First-principles data

Q: What does PBE give for Ta3SbO10 in Pmm2?
A: The calculated Eg (direct) is 2.206 eV.

Task: estimate the Stillinger-Weber (force field) result for Zn6SeS2Te3 in P31m (+1.6% biaxial strain in the (0001) plane).
Answer: frequency of the lowest Γ-point optical mode (negative values denote imaginary frequencies) 80.74 1/cm

Q: What does PBE+D3(BJ) give for In₂PI in R3m (at p = 1 GPa)?
A: The directionally averaged hole effective mass (harmonic mean) is 0.408 m₀.

Task: estimate the PBE+D3(BJ) result for AuAgTe₄ in P2/c ((100) biaxial strain, ε∥ = -4.5%, ε⊥ = 0) (remark: doubtful).
Answer: strain energy 21.69 meV atom⁻¹

Q: What does PBEsol give for a sheet of Na₂H₆SnO₆?
A: The conduction-band effective mass is 0.58 m₀.

Q: What does PET-MAD-S 1.6 (machine-learned potential) give for Ru₂SnSeS₂ in Pc (+3% uniaxial deformation along [010])?
A: The strain energy is 11.23 meV atom⁻¹ and the applied uniaxial stress (σ > 0 for tension) is 6.636 GPa.

Q: What does PET-OMAD-S (machine-learned potential) give for Sc₂AlP₃ in P6̄m2 (at p = 10 GPa)?
A: The average volume per atom is 16 Å³ per atom.

Task: estimate the LDA result for Y3Pd4 in R-3.
Answer: average volume per atom 19 Å³ per atom

Task: estimate the TPSS result for hexagonal boron nitride (ε_biax = +0.5% in the (0001) plane) (remark: doubtful).
Answer: directionally averaged hole effective mass (harmonic mean) 0.946 m₀

Q: What does PBE give for Ag3Cu2In in P-6m2 (+3% biaxial strain in the (0001) plane)?
A: The average volume per atom is 18 Å³ per atom.

Q: What does r2SCAN give for ZrTiSi2 in Pmn21 (-1% biaxial strain in the (010) plane)?
A: The mean density of states in a window of roughly ±0.2 eV centred on EF is 0.280 states/eV per atom.

Q: What does LDA give for aluminium arsenate in I4̄ (remark: without LO-TO splitting)?
A: The highest-frequency Γ mode without LO–TO splitting is 907 1/cm.

Task: estimate the PBEsol result for Lu₄In₄AlGaN₁₀ in Pm.
Answer: mass density 9.609 g cm⁻³, average nearest-neighbor distance ⟨dNN⟩ 2.269 Å, a-axis length 5.665 Å, lattice parameter b 3.269 Å, lattice parameter c 13.16 Å and ∠(a, c) of the conventional cell 98.25 deg

Task: estimate the BLYP result for Nb₂ZrRe in P2/m (remark: doubtful: it includes the strain energy of another functional's geometry).
Answer: E_f 0.0 eV/atom

Task: estimate the rVV10 result for NbZr₂Al₃N₆ in P3m1.
Answer: mean density of states in a window of roughly ±0.4 eV centred on EF 0.195 states/eV per atom

Q: What does PBEsol give for Si₃C in R3m (-1% uniaxial deformation along [0001])?
A: The frequency of the lowest Γ-point optical mode (negative values denote imaginary frequencies) is 133.4 1/cm.